{"formula": "(10-10)-oriented O3-MoLiO2 surface", "case": "8.0 Å film", "xc": "PBEsol+DMFT", "maximum dynamically screened moment of a d shell in the paramagnetic state [Bohr magnetons]": 0.369, "largest unscreened (instantaneous) d-shell local moment [Bohr magnetons]": 1.809, "mass enhancement factor": 1.268}
{"formula": "(10-10)-oriented V2ScB6 surface", "sg": "P6/mmm", "case": "4.5 Å film", "xc": "PBEsol+DMFT", "maximum dynamically screened moment of a d shell in the paramagnetic state [Bohr magnetons]": 0.318, "largest unscreened (instantaneous) d-shell local moment [Bohr magnetons]": 1.836, "mass enhancement factor": 1.224}
{"formula": "Cr2W2CN3", "sg": "P-6m2", "case": "substitutional Si impurity at the C site, 1 in 4", "xc": "PBEsol+DMFT", "maximum dynamically screened moment of a d shell in the paramagnetic state [Bohr magnetons]": 0.406, "largest unscreened (instantaneous) d-shell local moment [Bohr magnetons]": 1.998}
{"formula": "(101)-oriented Sn2Nb surface", "sg": "I4/mcm", "case": "4.3 Å film", "xc": "PBEsol+DMFT", "maximum dynamically screened moment of a d shell in the paramagnetic state [Bohr magnetons]": 0.171, "largest unscreened (instantaneous) d-shell local moment [Bohr magnetons]": 1.770, "mass enhancement factor": 1.106}
{"formula": "(100)-oriented FeScC2 surface", "sg": "P4/nmm", "case": "5.0 Å film", "xc": "PBEsol+DMFT", "maximum dynamically screened moment of a d shell in the paramagnetic state [Bohr magnetons]": 2.274, "largest unscreened (instantaneous) d-shell local moment [Bohr magnetons]": 2.583}
{"formula": "PdCo4Zr", "sg": "F-43m", "xc": "PBEsol+DMFT", "maximum dynamically screened moment of a d shell in the paramagnetic state [Bohr magnetons]": 0.715, "largest unscreened (instantaneous) d-shell local moment [Bohr magnetons]": 1.574}
{"formula": "Ti5In4", "case": "(110) film, about 7 Å thick, with Pb for the outermost In", "xc": "PBEsol+DMFT", "maximum dynamically screened moment of a d shell in the paramagnetic state [Bohr magnetons]": 0.438, "largest unscreened (instantaneous) d-shell local moment [Bohr magnetons]": 1.739, "mass enhancement factor": 1.313}
{"formula": "TaHf3VS10", "sg": "P3m1", "case": "neutral native Hf interstitial, 45-atom cell", "xc": "PBEsol+DMFT", "maximum dynamically screened moment of a d shell in the paramagnetic state [Bohr magnetons]": 1.316, "largest unscreened (instantaneous) d-shell local moment [Bohr magnetons]": 2.065}
{"formula": "MnScF5", "sg": "C2/c", "case": "substitutional In impurity at the Mn site, 1 in 4", "xc": "PBEsol+DMFT", "maximum dynamically screened moment of a d shell in the paramagnetic state [Bohr magnetons]": 4.919, "largest unscreened (instantaneous) d-shell local moment [Bohr magnetons]": 4.927}
{"formula": "NiPdCoMn", "sg": "P42/mmc", "xc": "PBEsol+DMFT", "maximum dynamically screened moment of a d shell in the paramagnetic state [Bohr magnetons]": 3.752, "largest unscreened (instantaneous) d-shell local moment [Bohr magnetons]": 3.871}
{"formula": "(0001)-oriented In2Pd4Ti3 surface", "sg": "P-3m1", "case": "8.5 Å film", "xc": "PBEsol+DMFT", "maximum dynamically screened moment of a d shell in the paramagnetic state [Bohr magnetons]": 0.467, "largest unscreened (instantaneous) d-shell local moment [Bohr magnetons]": 1.713, "mass enhancement factor": 1.348}
{"formula": "Pd6MnSb", "sg": "P4/mmm", "xc": "PBEsol+DMFT", "maximum dynamically screened moment of a d shell in the paramagnetic state [Bohr magnetons]": 4.194, "largest unscreened (instantaneous) d-shell local moment [Bohr magnetons]": 4.264}